Calculated properties

AlSiP3(001) slab [Pnma], 12.1 Å film by HSE06 => calculated E_g^dir 1.292 eV